First-principles data

Formula & Space group & Case & Functional & Remark & Valence band maximum below the vacuum level [eV] \\
\hline
Sr$_{3}$B$_{2}$S$_{6}$ & C2/c & (110) facet, terminated by Sr over S, from the bulk band edges & r²SCAN & - & 4.5 \\
PrP3O9 & C2221 & (010) surface, ending in 2 O over 2 P, from the bulk band edges & HSE06 & 4f levels left out & 11.3 \\
CuP$_{15}$ & P$\bar{1}$ & (1$\bar{1}$0) facet, terminated by 2 P over P, from the bulk band edges & r2SCAN+rVV10 & - & 5.3 \\
RuMgLa$_{2}$O$_{6}$ & R$\bar{3}$ & (0001) facet, terminated by a half layer of Mg over LaO$_{3}$, from the bulk band edges & r²SCAN & - & 2.9 \\
GaInCu$_{2}$S$_{4}$ & I$\bar{4}$ & (101) facet, terminated by S over Ga, from the bulk band edges & HSE06 & - & 6.0 \\
Y$_{13}$La$_{3}$O$_{24}$ & C2 & (001) facet, terminated by La$_{3}$YO$_{6}$ over YO$_{2}$, from the bulk band edges & r²SCAN & - & 4.2 \\
Magnéli phase Ti$_{9}$O$_{17}$ & - & (001) facet, terminated by O over Ti$_{2}$O, from the bulk band edges & HSE06 & - & 4.5 \\
BaGa2Si2O8 & C2/c & (11-1) surface, ending in GaSi over 2 O, from the bulk band edges & HSE06 & - & 8.0 \\
La2MgPtO6 & P21/c & (111) surface, ending in O over 3 O, from the bulk band edges & r²SCAN & - & 5.6 \\
LaErS3 & P21/m & (001) surface, ending in S over Er, from the bulk band edges & r²SCAN & 4f levels left out & 5.3 \\
chalcopyrite CdGeAs$_{2}$ & - & (101) facet, terminated by a half layer of As over Cd, from the bulk band edges & HSE06 & - & 4.7 \\
mullite-type Ga$_{4}$Bi$_{2}$O$_{9}$ & - & (001) facet, terminated by a half layer of Bi$_{2}$O$_{2}$ over 2 O, from the bulk band edges & HSE06 & - & 5.9 \\
Y$_{2}$S$_{3}$O$_{12}$ & R$\bar{3}$c & (01$\bar{1}$2) facet, terminated by O over SO$_{2}$, from the bulk band edges & r²SCAN & - & 8.4 \\
LiB13C2 & Imma & (110) surface, ending in B over B, from the bulk band edges & HSE06 & - & 6.2 \\
Sc$_{4}$SeS$_{5}$ & C2/m & (001) facet, terminated by a half layer of S over S and Sc, from the bulk band edges & HSE06 & - & 6.9 \\
KPO$_{2}$NH & R$\bar{3}$ & (10$\bar{1}$1) facet, terminated by O (out of O$_{2}$N) over H, PNH, ON (out of O$_{2}$N) and O, from the bulk band edges & HSE06 & - & 8.6 \\